When Y-substituted Hf site at the (110) twin boundary of monoclinic-phase HfO<sub>2</sub> (most stable site, charge -1, one solute atom per 1.15 nm²) is calculated with DFT-r2SCAN (remark: no finite-size charge correction), the shortest Y-O distance from the solute is 2.20 Å, the Bader charge of the Y solute is 2.27 e and the Voronoi volume of the Y solute is 11.0 Å³. When a C atom (bonded to 3 C and Hf; one of 2 alike) of intact adsorbed Hf(MeCp)2Me(OMe) on amorphous SiO<sub>2</sub> with 4.1 F atoms/nm² (coverage 0.69 per nm²) is calculated with HSE06 ΔSCF on r2SCAN+rVV10 geometries (remark: its lab check passed, but had no case like this; one small patch, and a learned potential made the glass; the surface is metastable, as it has a lower form; partly dissociated, with a bond stretched by over 18%), the core-level C 1s binding energy (from the vacuum level of the adsorbate-free surface, calibrated to one measured line) is 290.64 eV.